Computed values

At the r2SCAN+rVV10 level, glassy Si0.42Al0.34Mg0.24O1.59 (remark: a learned potential made the glass) shows an electronic dielectric constant εel of 2.52 and a static dielectric constant ε0 of 6.71.

According to r2SCAN+rVV10, amorphous Hf94Y6 oxide (remark: a learned potential made the glass) has an electronic dielectric constant εel of 4.37 and a static dielectric constant ε0 of 19.3.

At the r2SCAN+rVV10 level, glassy Al0.5Si0.24Zr0.14Hf0.12OxNy (N/(N+O) = 0.09) (remark: a learned potential made the glass) shows an electronic dielectric constant εel of 3.22 and a static dielectric constant ε0 of 10.1.

At the r2SCAN+rVV10 level, glassy Si0.48B0.18Zn0.18K0.16O1.49 (remark: a learned potential made the glass; the cells have voids) shows an electronic dielectric constant εel of 2.29 and a static dielectric constant ε0 of 5.71.

According to r2SCAN+rVV10, amorphous Hf68Zr17Al10Si5 oxynitride with 20% N (remark: a learned potential made the glass) has an electronic dielectric constant εel of 4.76 and a static dielectric constant ε0 of 20.5.

According to r2SCAN+rVV10, glassy Si0.61Al0.15Mg0.13Zr0.11OxNy (N/(N+O) = 0.45) (remark: a learned potential made the glass) has an electronic dielectric constant εel of 3.49 and a static dielectric constant ε0 of 9.16.

According to r2SCAN+rVV10, glassy In0.83Si0.17O1.585 (remark: a learned potential made the glass) has an electronic dielectric constant εel of 4.05 and a static dielectric constant ε0 of 14.6.

According to r2SCAN+rVV10, amorphous Ge9Se67S24 (remark: a learned potential made the glass) has an electronic dielectric constant εel of 6.36 and a static dielectric constant ε0 of 7.52.